{"compound": "BeZn2SSe2", "space_group": "Imm2, no. 44", "system": "(1 0 0) facet, 7.6 Å thick film", "method": "r2SCAN", "γ_surf [J m-2]": 0.42}
{"compound": "Ba4Ag3Cu", "space_group": "Pmm2, no. 25", "system": "neutral C interstitial, supercell of 32 atoms", "method": "BEEF-vdW", "average DOS within approximately ±0.4 eV of the Fermi level [states/eV per atom]": 0.733}
{"compound": "LaAgZn2", "space_group": "Fm-3m, no. 225", "system": "(1 1 0) facet, 12.1 Å thick film", "method": "r2SCAN", "mean nearest-neighbour (NN) spacing [angstrom]": 2.903, "height difference between the highest and lowest nuclei in the film [angstrom]": 10.40, "shortest interatomic distance [angstrom]": 2.767}
{"compound": "Cs2ZnSnTe2Se2", "space_group": "C2, no. 5", "method": "r2SCAN+D3(BJ)+SOC", "cell volume per atom [Å³/atom]": 35.1}
{"compound": "α-molybdenum diboride", "space_group": "P6/mmm, no. 191", "system": "Se atom occupying a B lattice site, 1/16 substitution", "method": "BEEF-vdW", "average DOS within approximately ±0.4 eV of the Fermi level [states/eV per atom]": 0.548}
{"compound": "CuBiO3", "space_group": "Pnma, no. 62", "method": "HSE06", "remark": "doubtful", "calculated E_g (direct) [eV]": 0.356}
{"compound": "V2Rh3", "space_group": "Immm, no. 71", "method": "PBEsol", "enthalpy of formation [eV per atom]": -0.35}
{"compound": "MnPd2O6", "space_group": "P-31m", "method": "r2SCAN+rVV10", "orientationally averaged effective hole mass (harmonic average) [m_e]": 3.043, "highest spin moment of any atom [μ_B]": 2.683}